Computed values

formula & space group & functional & result \\
\hline
ZnAl2SnP4 & I-42m & DFT-r2SCAN & formation energy per atom -0.5 eV/atom \\
SnNbS4 & C2/m, No. 12 & HISS & electronic DOS in a window of about ±0.4 eV centered on the Fermi energy 0.286 states/eV per atom \\